Calculated properties

crystal & system & functional & remark & infrared intensity (per cell, field normal to the surface) [km/mol] \\
\hline
α-quartz SiO2(0001) with 9.7 geminal silanols per nm² & band of the bend of OH bonded to Si (mixed with the antisymmetric Si-O stretch of OH bonded to Si; motion of the slab's own bonds; the lower in wavenumber of 2 such; 5 modes per cell), in-plane cell area of 1.4 nm² & GGA-PBEsol & not checked against measurements & 180 \\
Ge(100)-(2×1) with coadsorbed OH and H (one pair per dimer, all OH along one edge of the dimer row) & band of the wag of CH2 bonded to C and N (mixed with the umbrella of CH3 bonded to C; 3 modes per cell) at the reacting site after the step O-H* + Hf(NEtMe)4 → O-Hf(NEtMe)3* + HNEtMe, in-plane cell area of 1.3 nm² & r2SCAN+rVV10 & not checked against measurements; this method's intensities are noisy on Si and Ge, and weak ones by twofold or more; the product may have lower forms & 4.5 \\